DFT results

Mg1 O2 Zn1 (11-20) surface (R3m, no. 160), 8.1 Å slab | PBEsol | mean distance to the nearest neighbour 1.918 Å | distance between the film's outermost nuclei 6.469 Å | shortest distance between two atoms 1.846 Å
AlTaO4 (aluminum orthotantalate) (C2/m, no. 12), (001) surface plane, 12.3 Å slab | PBEsol | mean distance to the nearest neighbour 1.867 Å | distance between the film's outermost nuclei 10.77 Å | shortest distance between two atoms 1.794 Å
TiCu2 (Cmcm), (001) surface, 10.9 Å film | r2SCAN | mean distance to the nearest neighbour 2.551 Å | distance between the film's outermost nuclei 8.874 Å | shortest distance between two atoms 2.532 Å
Cu1 Mn2 Sn1 (100) surface (Ama2, no. 40), 8.6 Å slab | PBEsol | mean distance to the nearest neighbour 2.557 Å | distance between the film's outermost nuclei 6.907 Å | shortest distance between two atoms 2.448 Å